Computed values

| crystal | case | functional | remark | Si–O bond length [Å] | length of the shortest silicon–carbon bond [Å] | maximum Si–C bond length [Å] | bond length from surface Si to adsorbate Si [Å] |
|---|---|---|---|---|---|---|---|
| low-cristobalite SiO2 (101) facet carrying trimethylsilyloxy groups at 2.4/nm² and OH at 2.4/nm² | surface Si atom (bonded to O and 2 C, and to Si of the adsorbate; 1.4 Å below the adsorbate-free surface's top heavy atom) beside reacted SiCl2 (turned into CH3Cl2Si (with CH3 from the slab, on Si)), surface coverage 0.61 nm⁻² | r²SCAN+rVV10 | one of several forms of this termination; other products may be lower | 1.66 | 1.86 | 1.87 | 2.37 |